Formula, Symmetry, Case, Method, Energy of substitution [eV]
Se4Sr5Te, I4/m, "point defect Sb_Se, 1 out of 16", PBEsol, 3.36